{"compound": "trigonal CdSb2", "space_group": "P-3m1", "system": "Pb_Sb defect, 1/18 substitution", "method": "r²SCAN+rVV10", "electronic DOS in a window of about ±0.4 eV centered on the Fermi energy [states/eV per atom]": 0.412}
{"compound": "monoclinic V3NiO8", "space_group": "C2", "system": "v_O^{×} defect (site 1 of 4), simulation box of 24 atoms", "method": "DFT (LDA)", "electronic DOS in a window of about ±0.4 eV centered on the Fermi energy [states/eV per atom]": 0.613, "total spin magnetic moment of the cell [Bohr magnetons]": 0.000, "largest on-site spin moment [Bohr magnetons]": 0.000}
{"compound": "monoclinic BaIrO3 (barium iridium trioxide)", "space_group": "C2/c", "method": "TM", "electronic DOS in a window of about ±0.4 eV centered on the Fermi energy [states/eV per atom]": 0.610}
{"compound": "tetragonal Ru2PtGa4", "space_group": "I4/mmm", "method": "r²SCAN+rVV10", "electronic DOS in a window of about ±0.4 eV centered on the Fermi energy [states/eV per atom]": 0.372}
{"compound": "monoclinic ZrV2SnSe8", "space_group": "C2", "method": "vdW-DF-cx", "electronic DOS in a window of about ±0.4 eV centered on the Fermi energy [states/eV per atom]": 0.542, "spin polarisation near the Fermi level [%]": 59.64, "largest on-site spin moment [Bohr magnetons]": 1.229}
{"compound": "monoclinic ordered Zr2Se0.5S0.5", "space_group": "C2/m", "method": "HISS", "remark": "doubtful: the average over energy may be far from the value at the Fermi level itself, and can even change the other way", "electronic DOS in a window of about ±0.4 eV centered on the Fermi energy [states/eV per atom]": 0.370}
{"compound": "monoclinic Y4InS2", "space_group": "P21/m", "system": "Ga_In defect, 1/4 substitution", "method": "DFT (LDA)", "electronic DOS in a window of about ±0.4 eV centered on the Fermi energy [states/eV per atom]": 0.645}
{"compound": "tetragonal NiAl2O4 (nickel(II) aluminate)", "space_group": "I41/amd", "system": "Rh_Al defect, 1/8 substitution", "method": "DFT (LDA)", "electronic DOS in a window of about ±0.4 eV centered on the Fermi energy [states/eV per atom]": 0.458, "spin polarisation near the Fermi level [%]": -93.19, "total spin magnetic moment of the cell [Bohr magnetons]": 7.998, "largest on-site spin moment [Bohr magnetons]": 1.524}
{"compound": "Sr2PtNSb", "space_group": "P4/mmm", "system": "In substituting for Sb, 1 in 6", "method": "DFT-r2SCAN", "electronic DOS in a window of about ±0.4 eV centered on the Fermi energy [states/eV per atom]": 0.297}
{"compound": "rhombohedral Sc4Rh2PtGa", "space_group": "R-3m", "system": "Sn_Ga defect, 1/4 substitution", "method": "DFT-PBEsol", "electronic DOS in a window of about ±0.4 eV centered on the Fermi energy [states/eV per atom]": 0.571}
{"compound": "Bi3Se4", "space_group": "R-3m", "system": "Mg substituting for Bi (site 1 of 2), 1 in 12", "method": "DFT (LDA)", "electronic DOS in a window of about ±0.4 eV centered on the Fermi energy [states/eV per atom]": 0.359}
{"compound": "V3Pd4", "space_group": "Cmmm", "method": "DFT-PBEsol", "electronic DOS in a window of about ±0.4 eV centered on the Fermi energy [states/eV per atom]": 0.888}
{"compound": "orthorhombic Ca2AgGa3Al4", "space_group": "C222", "system": "Hg_Ga defect (4-fold site), 1/9 substitution", "method": "DFT-r2SCAN", "electronic DOS in a window of about ±0.4 eV centered on the Fermi energy [states/eV per atom]": 0.273}
{"compound": "L21 TiCu2Al", "method": "DFT (LDA)", "electronic DOS in a window of about ±0.4 eV centered on the Fermi energy [states/eV per atom]": 0.431}
{"compound": "tetragonal Y15TaIr12Au4", "space_group": "I4mm", "method": "HISS", "electronic DOS in a window of about ±0.4 eV centered on the Fermi energy [states/eV per atom]": 0.415}
{"compound": "monoclinic Y4Ni4Ga", "space_group": "C2/m", "method": "DFT-HSE06", "electronic DOS in a window of about ±0.4 eV centered on the Fermi energy [states/eV per atom]": 0.614}